DFT results

non-crystalline SiO2 with 4.1 surface OH groups per square nanometer, (cyclopentadienyl)tris(dimethylamido)hafnium adsorbed on a full inhibitor layer of 1,2,4-triazole (bound by triazole + OH* → C2H2N3* + H2O; 3.4 per nm²), 1.45 nm² slab cell, gas phase at 10 Pa / transition-state theory on optB88-vdW//r2SCAN+rVV10 (remark: not checked against measurements; one patch of a glass that a learned potential made; the slab has a lower form; with estimated vibrations) / log10 of the equilibrium fractional coverage by the intact molecule, ignoring reactions (250 °C) -5.1